{"compound": "N on O's site near the interface of amorphous Al2O3 on amorphous InGaZn4O7", "system": "6.4 Å into the amorphous InGaZn4O7 from interface 1", "method": "r2SCAN meta-GGA", "remark": "one site in one model; a metastable level in HSE06; the glass itself may hold the carrier; includes a wider rearrangement of the stack; the same calculation in HSE06 missed its lab check", "+1/0 CTL referenced to the VBM of amorphous InGaZn4O7 [eV]": 0.82}
{"compound": "clean Mo(110)", "system": "O atom (in OH; bonded to H, and to 2 Mo of the surface) of reacted MeSO3H (split into CH3OS (on Mo), O (on Mo) and OH (on Mo)), coverage = 0.89/nm2", "method": "PBEsol ΔSCF on r2SCAN+rVV10 geometries", "remark": "its lab check passed, but had no case like this; other products may be lower", "BE(O 1s) relative to the Fermi edge with single-line experimental calibration [eV]": 531.44}
{"compound": "gaseous Mo(EtCp)2H2", "method": "ωB97M-V//PBE0-D3(BJ)", "ground-state multiplicity": 1}
{"compound": "*CH2 → *CH + *H on CoSi2(111) (Si-terminated)", "method": "harmonic transition-state theory on RPBE//rev-vdW-DF2", "log10(kf/s⁻¹) at 200 °C": -3.6, "log10(kf/s⁻¹) at 300 °C": -0.7, "log10(kf/s⁻¹) at 400 °C": 1.4, "log10 of the backward rate constant in site⁻¹ s⁻¹ at 300 °C and unit coverages": 6.4}